{"formula": "GaN(10-10) (clean surface)", "case": "Cl atom (bonded to Hf, and to Ga of the surface; one of 4 alike) of intact adsorbed HfCl4, coverage 1.01 per nm²", "xc": "r²SCAN+rVV10", "bonded Cl–Hf distance [Å]": 2.58, "Cl–Ga bond length to the surface [Å]": 2.44, "height above the topmost non-hydrogen atom of the adsorbate-free surface [Å]": 2.1}